{"formula": "WCo", "sg": "Pmma", "xc": "PBEsol", "remark": "without LO-TO splitting", "maximum zone-center phonon frequency (no LO-TO splitting) [cm⁻¹]": 269}
{"formula": "Cu1 Ir4 Pd5", "sg": "P2/m", "xc": "LAK", "N(E) within ~0.4 eV of EF [states/eV per atom]": 1.014}
{"formula": "Al1 Ni1 Sn1", "sg": "F-43m", "xc": "HSE06", "N(E) within ~0.2 eV of EF [states/eV per atom]": 0.269, "mean Fermi velocity ⟨vF⟩ [10⁵ m/s]": 11.97, "G_VRH [GPa]": 54.39, "Hill-averaged Young's modulus [GPa]": 141.4, "stiffness matrix element C11 [GPa]": 191.5, "stiffness matrix element C12 [GPa]": 81.18}
{"formula": "In4 S3 Sn1", "sg": "I4/mmm", "xc": "HSE06", "cell volume per atom [Å³/atom]": 23.5}
{"formula": "Mg1 Pb1 S4 Sr2", "sg": "P2/m", "xc": "r2SCAN", "mean bond length between the Mg site and its 6 nearest neighbours [Å]": 2.793}
{"formula": "B2 PdAl", "sg": "Pm-3m", "xc": "r2SCAN", "N(E) within ~0.2 eV of EF [states/eV per atom]": 0.298, "mean Fermi velocity ⟨vF⟩ [10⁵ m/s]": 10.49}
{"formula": "ordered ZnSe0.25Te0.75", "sg": "P4/mmm", "xc": "PBEsol", "cell volume per atom [Å³/atom]": 21.7}
{"formula": "Al1 Ca1 In1 S4", "sg": "Cmcm", "xc": "r2SCAN", "min. optical phonon freq. at Γ (imag. as negative) [cm⁻¹]": 40.29, "isotropic average of the lattice thermal conductivity tensor at 300 K [W/(m K)]": 5.429, "Tr(κL)/3 at 300 K with zero isotopic mass variance [W/(m K)]": 5.451}
{"formula": "ordered Sn0.5Ge0.5O2", "sg": "Pmmm", "case": "+1.5% uniaxial strain along [100]", "xc": "HSE06", "cell volume per atom [Å³/atom]": 10.7}
{"formula": "Gd5 In1", "sg": "P4/mmm", "xc": "r2SCAN", "remark": "doubtful: it relaxed to a cell whose proportions differ from the given one's by over 8%", "bulk elastic modulus [GPa]": 42}
{"formula": "Cu1 Hg2 Sc1 Te4", "sg": "Cm", "xc": "r2SCAN", "density [g/cc]": 6.465, "mean nearest-neighbor separation [Å]": 2.694, "lattice constant a [Å]": 16.57, "cell parameter along the b axis [Å]": 4.547, "c-axis length [Å]": 7.817, "angle β between the conventional lattice vectors a and c [deg]": 117.2}
{"formula": "H6 Rb3 Rh1", "sg": "Fm-3m", "case": "-1.6% uniaxial strain along [110]", "xc": "PBEsol", "low-frequency dielectric constant": 8.2}
{"formula": "C1 Mg1 N2", "sg": "I-42d", "xc": "r2SCAN", "cell volume per atom [Å³/atom]": 13.8}
{"formula": "ordered ZnS0.6Se0.4", "sg": "I-4m2", "xc": "PBEsol", "cell volume per atom [Å³/atom]": 20.4}
{"formula": "C1 N1 Nb2 Ta2", "sg": "P-3m1", "xc": "PBEsol", "ρ(300 K) [μΩ cm]": 18.6}
{"formula": "Li2 S3 Si1", "sg": "Cc", "xc": "PBEsol", "remark": "without LO-TO splitting", "maximum zone-center phonon frequency (no LO-TO splitting) [cm⁻¹]": 586}
{"formula": "Ca1 Mg1 O6 Sr1 Te1", "sg": "Cm", "xc": "PBEsol", "heat of formation [eV per atom]": -2.38}
{"formula": "Be3 Hg1 Te4", "sg": "P-43m", "case": "+1.5% biaxial strain in the (110) plane", "xc": "GLLB-SC", "computed electronic band gap [eV]": 1.49}
{"formula": "Ta2NbIn", "sg": "P4/mmm", "xc": "vdW-DF-cx", "N(E) within ~0.2 eV of EF [states/eV per atom]": 0.578}
{"formula": "Cu2 Ni3 Ti1", "sg": "P4/mmm", "xc": "PBEsol", "remark": "without LO-TO splitting", "maximum zone-center phonon frequency (no LO-TO splitting) [cm⁻¹]": 300}
{"formula": "ordered Mg0.75Zn0.25O", "sg": "P-6m2", "case": "+2% uniaxial strain along [11-20]", "xc": "r2SCANh", "computed minimum direct energy gap [eV]": 4.168}
{"formula": "Al1 B1 N2", "sg": "P-4m2", "case": "+1.5% biaxial strain in the (110) plane", "xc": "r2SCAN", "lattice constant a [Å]": 2.804, "c-axis length [Å]": 4.173, "density [g/cc]": 3.332, "mean nearest-neighbor separation [Å]": 1.705, "shortest Al–neighbor distance in the first coordination shell [Å]": 1.847, "longest Al bond length in the first coordination shell [Å]": 1.847}
{"formula": "Rh3CuAl4", "sg": "P4/mmm", "xc": "PBEsol", "remark": "without LO-TO splitting", "maximum zone-center phonon frequency (no LO-TO splitting) [cm⁻¹]": 398}
{"formula": "ordered Sn0.25Ge0.125Si0.625", "sg": "Cmm2", "xc": "LDA", "remark": "doubtful: it includes the strain energy of another functional's geometry", "heat of formation [eV per atom]": 0.10}
{"formula": "Cs1 O1", "sg": "Cmce", "xc": "LDA", "average high-frequency dielectric constant": 3.372, "isotropically averaged refractive index n(λ → ∞)": 1.836}
{"formula": "CsClF6", "sg": "R-3", "xc": "SevenNet-l3i5 (machine-learned potential)", "remark": "without LO-TO splitting", "maximum zone-center phonon frequency (no LO-TO splitting) [cm⁻¹]": 560}
{"formula": "MAX-phase V2GaC", "xc": "r2SCAN", "lattice constant a [Å]": 2.917, "c-axis length [Å]": 12.79, "density [g/cc]": 6.471, "mean nearest-neighbor separation [Å]": 2.180, "shortest V–neighbor distance in the first coordination shell [Å]": 2.010, "longest V bond length in the first coordination shell [Å]": 2.010, "observed": "a = 2.93, c = 12.84 Å (MAX phase), density = 6.39 g/cm³ (theoretical density from lattice parameters)"}
{"formula": "As1 Nb1", "sg": "I4_1md", "case": "+2.4% biaxial strain in the (100) plane, other dimensions held", "xc": "PET-MAD-S 1.6 (machine-learned potential)", "min. optical phonon freq. at Γ (imag. as negative) [cm⁻¹]": 133.6}
{"formula": "Br4 O4 Sc3 V1", "sg": "Fmm2", "xc": "CHGNet 0.3.0+D3(BJ) (machine-learned potential)", "min. optical phonon freq. at Γ (imag. as negative) [cm⁻¹]": 33.17}
{"formula": "Hg1 Li2 Si1 Te4", "sg": "I-42m", "xc": "PBEsol", "computed electronic band gap [eV]": 0.85}
{"formula": "Ag2HgSnS4", "sg": "I-42m", "case": "+0.5% uniaxial strain along [001]", "xc": "PBEsol", "remark": "without LO-TO splitting", "maximum zone-center phonon frequency (no LO-TO splitting) [cm⁻¹]": 327}
{"formula": "cubic InN", "xc": "r2SCAN50", "computed electronic band gap [eV]": 3.18, "observed": "band gap = 0.61 eV (zincblende, direct)"}